DFT results

Q: What does r2SCAN+rVV10 give for Hf₀.₅Zr₀.₅O₂ in the polar orthorhombic Pca2_1 structure doped with Si at 6.25% of cation sites and containing uncompensated O vacancies at 1.56% of O sites (no applied stress, one SQS realization with cell contents Hf₁₅Zr₁₅Si₂O₆₃) (remark: not checked against measurements; uncertain, as one strain is very soft)?
A: The bulk modulus (Voigt–Reuss–Hill average) is 198 GPa and the Hill average of the shear modulus, μH is 80 GPa.

Task: estimate the HSE06 result for polar orthorhombic (Pca21) ZrO₂ with La on 6.25% of the cation sites and Ta on 6.25% of the cation sites (no applied stress, one SQS realization with cell contents Zr₂₈La₂Ta₂O₆₄) (remark: not checked against measurements).
Answer: bulk modulus (Voigt–Reuss–Hill average) 193 GPa and Hill average of the shear modulus, μH 99 GPa

Task: estimate the r2SCAN+rVV10 result for monoclinic (P21/c) ZrO2 with Si on 6.25% of the cation sites and Ce on 6.25% of the cation sites (stress-free, one quasi-random Zr28Si2Ce2O64 cell) (remark: not checked against measurements; the monoclinic phase is strongly distorted).
Answer: bulk modulus (Voigt–Reuss–Hill average) 165 GPa and Hill average of the shear modulus, μH 78 GPa

Task: estimate the r2SCAN+rVV10 result for Y-Nb co-doped m-HfO₂ (P21/c), 12.5 cat% Y and 12.5 cat% Nb (no applied stress, one SQS realization with cell contents Hf₂₄Y₄Nb₄O₆₄) (remark: not checked against measurements).
Answer: bulk modulus (Voigt–Reuss–Hill average) 165 GPa and Hill average of the shear modulus, μH 94 GPa